First-principles data

With r2SCAN, we obtain for a sulfur dopant on a carbon site in tetragonal lanthanum dicarbide (space group I4/mmm, No. 139) (substituted fraction x = 1/16) an electronic density of states near the Fermi level (within about 0.4 eV) of 0.308 states/eV per atom.
Calculations on Zn substituting for Co in L11 CoPt (space group R-3m) (12.5% Zn) with PBEsol yield an electronic density of states near the Fermi level (within about 0.4 eV) of 1.123 states/eV per atom, a spin polarisation of the electronic states near the Fermi level of -59.57 %, a net spin magnetization integrated over the cell of 14.01 μ_B and a maximum atom-resolved spin moment of 1.841 μ_B.
With r²SCAN+D3(BJ), we obtain for a bromine dopant on a sulfur site (next to 3 Mo) in ZrMoS$_4$ (space group P$\bar{6}$m2, No. 187) (substituted fraction x = 1/16) (remark: doubtful) an electronic density of states near the Fermi level (within about 0.4 eV) of 0.237 states/eV per atom.
Calculations on a neutral Mo interstitial in Mo3Fe3N (space group Fd-3m) (28-atom cell) with PBE (remark: not the ground state) yield an electronic density of states near the Fermi level (within about 0.4 eV) of 0.986 states/eV per atom, a spin polarisation of the electronic states near the Fermi level of 0.69 %, a net spin magnetization integrated over the cell of 11.41 μ_B and a maximum atom-resolved spin moment of 1.497 μ_B.
With PBEsol, we obtain for a neutral Co-on-Be antisite in BeCo2Si (space group Fm-3m) (32-atom cell) an electronic density of states near the Fermi level (within about 0.4 eV) of 0.606 states/eV per atom, a spin polarisation of the electronic states near the Fermi level of -12.31 %, a net spin magnetization integrated over the cell of 1.639 μ_B and a maximum atom-resolved spin moment of 0.859 μ_B.
Calculations on LaNi$_4$Al (space group P$\bar{6}$m2, No. 187) with r²SCAN+rVV10 yield an electronic density of states near the Fermi level (within about 0.4 eV) of 0.633 states/eV per atom.
Calculations on an oxygen dopant on a nitrogen site (site 6 of 6) in Hf$_2$TiNb$_3$N$_6$ (space group P3m1, No. 156) (with 16.7% oxygen) with AM05 yield an electronic density of states near the Fermi level (within about 0.4 eV) of 0.354 states/eV per atom.
With PBE+rVV10L, we obtain for Fe4SnSi3 (space group R3) an electronic density of states near the Fermi level (within about 0.4 eV) of 0.817 states/eV per atom, a spin polarisation of the electronic states near the Fermi level of -52.74 % and a maximum atom-resolved spin moment of 1.517 μ_B.
With GFN1-xTB (tight binding), we obtain for a neutral missing sulfur atom (site 4 of 4) in NbMo$_3$S$_8$ (space group P$\bar{6}$m2, No. 187) (36-atom supercell) (remark: doubtful: it relaxed to a cell whose proportions differ from the given one's by over 8%) an electronic density of states near the Fermi level (within about 0.4 eV) of 0.297 states/eV per atom.
Calculations on a palladium dopant on a gold site in delta-AuSn (space group P6$_3$/mmc, No. 194) (with 25% palladium) with PBEsol yield an electronic density of states near the Fermi level (within about 0.4 eV) of 0.339 states/eV per atom.
With PBE+D3(BJ), we obtain for Bi$_3$Se$_4$ (space group R$\bar{3}$m, No. 166) (remark: doubtful) an electronic density of states near the Fermi level (within about 0.4 eV) of 0.350 states/eV per atom.
Calculations on an arsenic dopant on a selenium site (next to 3 Nb) in NbWSe$_2$Te$_2$ (space group P3m1, No. 156) (with 25% arsenic) with vdW-DF (remark: doubtful: the average over energy may be far from the value at the Fermi level itself, and can even change the other way) yield an electronic density of states near the Fermi level (within about 0.4 eV) of 0.413 states/eV per atom.
Calculations on BaSrRu$_2$O$_6$ (space group Amm2, No. 38) with LDA yield an electronic density of states near the Fermi level (within about 0.4 eV) of 0.649 states/eV per atom and a maximum atom-resolved spin moment of 0.001 μ_B.
With r2SCAN, we obtain for V2AlC MAX phase (space group P63/mmc) an electronic density of states near the Fermi level (within about 0.4 eV) of 0.531 states/eV per atom.
Calculations on a neutral Al vacancy (site 1 of 4) in Al4N2SbP (space group Pm) (32-atom cell) with PBE+D3 yield an electronic density of states near the Fermi level (within about 0.4 eV) of 0.159 states/eV per atom.
Calculations on a phosphorus dopant on a germanium site (site 2 of 2) in Si$_3$CGe$_2$ (space group P3m1, No. 156) (with 12.5% phosphorus) with PBE yield an electronic density of states near the Fermi level (within about 0.4 eV) of 0.182 states/eV per atom.
With PBE+D3(BJ), we obtain for a P(Se) center in ScVSe2Te2 (space group P-6m2) (1 in every 8 substituted) an electronic density of states near the Fermi level (within about 0.4 eV) of 0.619 states/eV per atom, a spin polarisation of the electronic states near the Fermi level of -2.50 %, a net spin magnetization integrated over the cell of 2.5 μ_B and a maximum atom-resolved spin moment of 0.739 μ_B.
With PBEsol, we obtain for a neutral missing silicon atom (site 2 of 2) in Hf$_2$IrPtSi$_2$ (space group Pmc2$_1$, No. 26) (24-atom supercell) an electronic density of states near the Fermi level (within about 0.4 eV) of 0.503 states/eV per atom.
With SCAN, we obtain for Nb$_3$CN$_2$ (space group P6$_3$22, No. 182) an electronic density of states near the Fermi level (within about 0.4 eV) of 0.326 states/eV per atom.
With LAK, we obtain for β-nickel diarsenide an electronic density of states near the Fermi level (within about 0.4 eV) of 0.303 states/eV per atom.
With PBEsol, we obtain for CoNi$_2$Si$_6$ (space group Immm, No. 71) an electronic density of states near the Fermi level (within about 0.4 eV) of 0.170 states/eV per atom.
Calculations on Ca2AsP5 (space group Cm) with optB88-vdW yield an electronic density of states near the Fermi level (within about 0.4 eV) of 0.065 states/eV per atom and an energy relative to the composition-weighted average of CaAs$_3$ and CaP$_3$ in their C2/m forms of 21.80 meV/atom.
Calculations on LiIn (space group Pm$\bar{3}$m, No. 221) with LDA yield an electronic density of states near the Fermi level (within about 0.4 eV) of 0.306 states/eV per atom.
With WC, we obtain for Ta$_3$Nb$_2$C$_5$ (space group C2/m, No. 12) an electronic density of states near the Fermi level (within about 0.4 eV) of 0.327 states/eV per atom.